Computed values

Q: What does r2SCAN (VASP) give for H_i at a (110) anti-phase boundary (APB) in cubic GaAs (space group F4̄3m, #216) (after an in-plane translation from the ideal structure, charge state +1, relative to its most stable bulk site) (remark: not checked against measurements)?
A: The E_seg (4.1 Å from the fault midplane, coordinated by 1 As) is 0.015 eV, the E_seg (5.0 Å from the fault midplane, coordinated by 1 As) is 0.029 eV, the E_seg (7.0 Å from the fault midplane, coordinated by 1 As) is 0.035 eV, the E_seg (8.0 Å from the fault midplane, coordinated by 1 As) is 0.026 eV, the E_seg (9.0 Å from the fault midplane, coordinated by 1 Ga) is 1.062 eV and the E_seg (9.0 Å from the fault midplane, coordinated by 1 As) is 0.528 eV.

Task: estimate the r2SCAN (VASP) result for Sb substituting for Ge at an extrinsic stacking fault (ESF) on (111) in cubic Ge (space group Fd3̄m, #227) (0 charge state, dopant plus its carrier as at high doping levels, with respect to its bulk site) (remark: not checked against measurements).
Answer: segregation energy in a cubic-stacked layer 1.2 Å from the fault centre -0.015 eV, E_seg (hexagonal stacking, 2.0 Å from the fault midplane) -0.045 eV, E_seg (hexagonal stacking, 4.5 Å from the fault midplane) -0.053 eV, segregation energy in a cubic-stacked layer 5.3 Å from the fault centre -0.031 eV and segregation energy in a cubic-stacked layer 8.6 Å from the fault centre 0.000 eV

Q: What does PBEsol on rescaled r2SCAN geometries (VASP) give for the Te_Si substitutional defect at a (0001) double Shockley SF (DSSF) with (6,2) stacking in hexagonal SiC (space group P6₃mc, #186) (4H polytype, Zhdanov notation read toward the Si face, charge state 0, relative to the same defect at the bulk h site) (remark: not checked against measurements; the charge may not stay on the guest; a lower structure may be missing)?
A: The relative energy of the site in a cubic-stacked layer 0.9 Å from the fault centre towards the anion-terminated face is -0.719 eV and the site energy at 1.6 Å from the fault center toward the cation face (cubic stacking) is -0.688 eV.